First-principles data

crystal	case	theory	C-F distance at the transition state (a bond that the reaction forms) [Å]	H-H distance at the transition state (a bond that the reaction forms) [Å]	scissile F–H bond length in the transition structure [Å]	scissile C–H bond length in the transition structure [Å]	lower limit for the imaginary reaction-coordinate frequency of the activated complex [1/cm]
H-saturated diamond(111) with every topmost C atom capped by one H	etch step (*C)3CH + HF(g) → (*C)3CF + H2(g) (HF replacing H), supercell cross-section 0.88 nm²	r2SCAN+rVV10	2.74	0.83	1.42	2.56	569